Computed values

With HISS, we obtain for C on the O site in monoclinic HfO2 (O sublattice position coordinated by 4 Hf atoms, mean separation 2.20 Å, total spin magnetization 1 μB (charge state +1), 0 μB (charge state 0), metastable state of the +1 defect) (remark: one charge is never the lowest (negative U); the host also self-traps holes; such barriers missed their lab check, and real ones can be far lower) a classical hole-capture energy barrier from the crossing of the configuration-coordinate curves, initial charge 0 of 1.02 eV and a non-radiative hole-capture barrier by Marcus theory, starting from charge state 0 of 0.94 eV.
With DFT (r2SCAN), we obtain for the Ga vacancy in monoclinic Ga2O3 (Ga sublattice position coordinated by 4 O atoms, mean separation 1.84 Å, total spin magnetization 2 μB (charge state -1), 1 μB (charge state -2), metastable state of the -1 defect) (remark: one charge is never the lowest (negative U); the host also self-traps holes; from an extrapolated curve; such barriers missed their lab check, and real ones can be far lower) a classical hole-capture energy barrier from the crossing of the configuration-coordinate curves, initial charge -2 of 0.02 eV and a non-radiative hole-capture barrier by Marcus theory, starting from charge state -2 of 0.00 eV.
Calculations on Cd on Ga's site in wurtzite GaN (P63mc) (net spin 1 μB at charge 0 and 0 μB at charge -1) with DD-r2SCAN (remark: from an extrapolated curve; such barriers missed their lab check, and real ones can be far lower) yield a classical hole-capture energy barrier from the crossing of the configuration-coordinate curves, initial charge -1 of 0.10 eV and a non-radiative hole-capture barrier by Marcus theory, starting from charge state -1 of 0.05 eV.
Calculations on Cl on the C site in 4H-SiC (P63mc, no. 186) (C_h site, net magnetic moment 1 μB when the charge is 0 and 0 μB when it is -1) with hybrid DFT (HSE06) (remark: such barriers missed their lab check, and real ones can be far lower) yield a classical electron capture barrier at charge 0 from the configuration coordinate diagram of 0.01 eV and a Marcus barrier for electron capture in charge state 0 of 0.02 eV.
Calculations on Sb on Ga's site in InGaZnO4 (P2/m) (with its cations ordered, net spin 0 μB at charge +2 and 1 μB at charge +1) with hybrid DFT (HSE06) (remark: one charge is never the lowest (negative U); such barriers missed their lab check, and real ones can be far lower) yield a classical hole-capture energy barrier from the crossing of the configuration-coordinate curves, initial charge +1 of 0.34 eV.
With DD-r2SCAN, we obtain for Mn on Si's site in zinc-blende SiGe (F-43m) (an ordered alloy, net spin 2 μB at charge +1 and 3 μB at charge 0) (remark: may be a broken-symmetry spin state; the carrier changes its orbital on the way; from an extrapolated curve; such barriers missed their lab check, and real ones can be far lower) a classical hole-capture energy barrier from the crossing of the configuration-coordinate curves, initial charge 0 of 0.00 eV.
With DD-r2SCAN, we obtain for Ga on Hf's site in HfZrO4 (Pc) (net spin 1 μB at charge 0 and 0 μB at charge -1) (remark: the same atoms are lower as another defect; the host also self-traps holes; from an extrapolated curve; such barriers missed their lab check, and real ones can be far lower) a classical hole-capture energy barrier from the crossing of the configuration-coordinate curves, initial charge -1 of 0.00 eV and a non-radiative hole-capture barrier by Marcus theory, starting from charge state -1 of 0.00 eV.
Calculations on As on Si's site in beta-Si3N4 (P63/m) (net spin 0 μB at charge -1 and 1 μB at charge -2) with hybrid DFT (HSE06) (remark: it has rearranged away from the named sites; one charge is never the lowest (negative U); the carrier changes its orbital on the way; from an extrapolated curve; such barriers missed their lab check, and real ones can be far lower) yield a classical electron capture barrier at charge -1 from the configuration coordinate diagram of 0.11 eV.
With DFT (r2SCAN), we obtain for H in an interstitial position next to a native O interstitial in alpha-quartz SiO2 (total spin moment of 1 μB in the 0 charge state and 0 μB in the -1 charge state, with a metastable structure in the -1 charge state) (remark: such barriers missed their lab check, and real ones can be far lower) a classical electron capture barrier at charge 0 from the configuration coordinate diagram of 0.62 eV, a Marcus barrier for electron capture in charge state 0 of 0.94 eV and a non-radiative hole-capture barrier by Marcus theory, starting from charge state -1 of 0.02 eV.
With DD-r2SCAN, we obtain for Hg on the Al site in wurtzite AlN (P63mc, no. 186) (net magnetization 2 μB (q = +1), 1 μB (q = 0)) (remark: from an extrapolated curve; such barriers missed their lab check, and real ones can be far lower) a classical hole-capture energy barrier from the crossing of the configuration-coordinate curves, initial charge 0 of 0.16 eV.
Calculations on H in an interstitial position in m-ZrO2 (total spin moment of 1 μB in the 0 charge state and 0 μB in the -1 charge state, with a metastable structure in the -1 charge state) with hybrid DFT (HSE06) (remark: one charge is never the lowest (negative U); a lower electronic state was found; such barriers missed their lab check, and real ones can be far lower) yield a classical electron capture barrier at charge 0 from the configuration coordinate diagram of 0.11 eV and a Marcus barrier for electron capture in charge state 0 of 0.12 eV.
Calculations on Ni at a substitutional site in cubic diamond (C) (net magnetization 1 μB (q = +1), 2 μB (q = 0)) with DD-r2SCAN (remark: the spin is unsure; from an extrapolated curve; such barriers missed their lab check, and real ones can be far lower) yield a classical hole-capture energy barrier from the crossing of the configuration-coordinate curves, initial charge 0 of 2.21 eV.
With DFT (r2SCAN), we obtain for interstitial H in hexagonal La2O3 (P-3m1) (net spin 1 μB at charge 0 and 0 μB at charge -1, in a metastable form at charge 0) (remark: one charge is never the lowest (negative U); the host also self-traps holes; from an extrapolated curve; such barriers missed their lab check, and real ones can be far lower) a classical hole-capture energy barrier from the crossing of the configuration-coordinate curves, initial charge -1 of 0.01 eV and a non-radiative hole-capture barrier by Marcus theory, starting from charge state -1 of 0.00 eV.
Calculations on Rh in an interstitial position in α-Al2O3 (R-3c, no. 167) (total spin moment of 0 μB in the +3 charge state and 1 μB in the +2 charge state, with a metastable structure in the +2 charge state) with DFT (r2SCAN) (remark: from an extrapolated curve; such barriers missed their lab check, and real ones can be far lower) yield a classical electron capture barrier at charge +3 from the configuration coordinate diagram of 1.42 eV.
With DFT (r2SCAN), we obtain for Ag at a substitutional site next to H in an interstitial position in diamond cubic Si (net magnetization 1 μB (q = -1), 0 μB (q = -2)) (remark: one charge would lose its carrier to a band; this level is far from its measurements; from an extrapolated curve; such barriers missed their lab check, and real ones can be far lower) a classical electron capture barrier at charge -1 from the configuration coordinate diagram of 0.17 eV.